Computed values

We ran r2SCAN+rVV10 on a Cl atom (bonded to 2 Al and Ni of the surface) of reacted SOCl2 (split into OS (on Al and Ni) and 2 × Cl (on Al and Ni)) on clean NiAl(110) surface (areal coverage of 1.08 per square nanometer) (remark: other products may be lower) and found that its closest Cl–Al contact distance to the surface is 2.35 Å, its maximum Cl–Al bond distance to the substrate is 2.59 Å, its Cl–Ni(surf) bond length is 2.40 Å and its vertical position with respect to the top non-H surface atom prior to adsorption is 1.8 Å.
We ran r2SCAN+rVV10 on a Cl atom (bonded to 2 Al) of intact adsorbed Al2Cl6 on α-cristobalite SiO2(101) with 4.9 single silanols per nm² (coverage 0.61 per nm²) (remark: partly dissociated, with a bond stretched by over 18%; at best metastable, as a reacted form is lower) and found that its minimum Cl–Al bond length is 2.25 Å, its maximum bond distance r_max(Cl–Al) is 2.31 Å and its vertical position with respect to the top non-H surface atom prior to adsorption is 0.8 Å.